According to PBEsol, the neutral point defect Ga_Se in GaCu2BaSe4 in I-42m (32-atom cell) has a density of states within about 0.4 eV of the Fermi level of 0.290 states/eV per atom.
According to rev-vdW-DF2, the point defect Cl_Se in MoNbS3Se in P1 (1 in 6) has a density of states within about 0.4 eV of the Fermi level of 0.482 states/eV per atom.